BGO (I4̄3d), point defect As_Bi, 1 in 8 | HSE06 | computed max. energy gap near EF: 4.981 eV | computed HOMO-LUMO gap: 4.981 eV [experiment: undoped Bi4Ge3O12 (eulytite, I-43d): band gap 4.1 eV (298 K, approximate value)]